tantalum at the coincidence-lattice interface between Cu(111) and the C-terminated (-1-1-1) face of cubic 3C-SiC, area per solute 0.72 nm², supercell with 13:9 surface cells, rotation angle 13.9°, in-plane strains in SiC of -1.4% and -1.4% / r2SCAN (remark: not checked against measurements; an idealized interface, with no sites tried inside the SiC) / solute free-surface segregation energy, Cu fracture surface vs bulk Cu substitutional site (negative if favourable) -0.25 eV
Cu (fcc) sigma-9 (114)[1-10] symmetric tilt boundary containing Bi, 1.08 nm² per solute atom / r2SCAN (remark: not checked against measurements) / ΔE_seg,FS from substitutional bulk Cu, solute in as-cleaved position, negative if bound -2.39 eV
Au at the Cu(111)/TaN(0001) coincidence interface with Ta-terminated WC-type TaN, area per solute 0.66 nm², supercell with 4:3 surface cells, rotation angle 30°, in-plane strains in TaN of -0.6% and -0.6% / r2SCAN (remark: not checked against measurements; an idealized interface, with no sites tried inside the TaN; the host has moments that may be an artifact; the conductor would break within itself first) / solute free-surface segregation energy, Cu fracture surface vs bulk Cu substitutional site (negative if favourable) -0.63 eV
Ca at the Cu(111)/TiN(111) coincidence interface with N-terminated TiN, area per solute 0.66 nm², supercell with 4:3 surface cells, rotation angle 30°, in-plane strains in TiN of -2.4% and -2.4% / r2SCAN (remark: not checked against measurements; an idealized interface, with no sites tried inside the TiN; may depend strongly on the coverage; the two sides sheared, so it depends on the coverage) / solute free-surface segregation energy, Cu fracture surface vs bulk Cu substitutional site (negative if favourable) -2.43 eV
Si at the Cu(111)/Al-terminated wurtzite AlN(0001) coincidence interface, area per solute 0.72 nm², supercell with 13:9 surface cells, rotation angle 13.9°, in-plane strains in AlN of -2.2% and -2.2% / r2SCAN (remark: not checked against measurements; an idealized interface, with no sites tried inside the AlN; the conductor would break within itself first; includes a transfer of charge that parted faces wouldn't have) / ΔE_seg^s, bulk Cu substitutional site → AlN fracture surface (negative if segregation is favored) -0.05 eV